Compound	Symmetry	System	experiment	Functional	Calculated minimum direct energy gap [eV]
orthorhombic ScInZnSe$_{3}$ (110) surface	Cmcm, #63	d$_{slab}$ = 3.7 Å	-	HISS	2.548
double perovskite Ca$_{2}$AlTaO$_{6}$ (010) surface	-	d$_{slab}$ = 5.4 Å	-	HSE06	4.655
rhombohedral InAlAsSb (11$\bar{2}$0) surface	R3m, #160	d$_{slab}$ = 8.6 Å	-	PBEsol	1.148
chalcopyrite CuGaSe$_{2}$ (110) surface	-	d$_{slab}$ = 4.0 Å	bulk CuGaSe2 (chalcopyrite, I-42d): band gap = 1.63 eV (298 K)	HSEsol	2.810
monoclinic Cd5SSeTe3	Cm	(010) face, 8.9 Å thin film	-	r2SCAN	1.879
rhombohedral AgBr$_{3}$ (11$\bar{2}$0) surface	R$\bar{3}$m, #166	d$_{slab}$ = 6.3 Å	-	HSE06	2.065
monoclinic AsSBr	P2$_{1}$/m, #11	ultrathin sheet, 3-layer slab	-	HISS	2.315
orthorhombic TlI$_{3}$ (001) surface	Pnma, #62	d$_{slab}$ = 14.4 Å	-	HSE12	3.003